DFT results

Q: What does PBEsol on HSE06 geometries give for an iron-on-gallium substitution (Fe_Ga) in α-GaN (charge 0, spin 5/2, about C3v symmetry, nucleus: Ga with 4 N at 1.94 to 1.95 Å, 3.19 Å from the atom with the most spin, mean of 6 alike) (remark: the sign means little, as η is near 1)?
A: The C_Q(⁶⁹Ga) is -2.17 MHz.

Q: What does r²SCAN on HSE06 geometries give for the oxygen–oxygen complex (O_i–O_i) in beta-Ga2O3 (charge +1, spin 1/2, about C1 symmetry, nucleus: Ga with 6 O at 1.92 to 2.08 Å, 2.94 Å from the atom with the most spin) (remark: this charge is never the stable one)?
A: The C_Q(⁶⁹Ga) is -12.1 MHz and the site spin magnetisation (Voronoi-cell integration) is -0.003 electrons.